Computed values

sulfur diffusion along the CSL heterointerface of Mo(110) and Ti-terminated TiN(111), 14:13 coincidence cell, rotation angle 0.8°, TiN strained by 0.2% and -2.7% by RPBE (remark: the same calculation in r2SCAN missed its lab check; an idealized interface) -> energy of the substitutional S above the most stable state of S there 0.00 eV, energy of the S interstitial or interstitialcy above the most stable state of S there 0.03 eV
amorphous In-Zn oxide (In:Zn = 1:5), Zn atom (bonded to 4 O; 3.73 Å from the defect) at an O vacancy (charge +2; the missing O was bonded to 4 Zn; nearest metals Zn at 1.9 Å, Zn at 2.2 Å, Zn at 2.5 Å, Zn at 2.5 Å and Zn at 3.3 Å) by HSE06 on r2SCAN geometries (remark: such values missed their lab check; a learned potential made the glass) -> quadrupole coupling C_Q of ⁶⁷Zn 22.8 MHz